DFT results

IrPS [#198] was studied in r2SCAN+D3(BJ)-ATM, where its atomic volume equals 15.0 Å³ per atom. Within PBEsol, RuPt2 [Immm] is found to have a density of states N(E) averaged over approximately E$_{F}$ ± 0.2 eV of 1.519 states/eV per atom and an avg. Fermi velocity v$_{F}$ of 3.587 10⁵ m/s.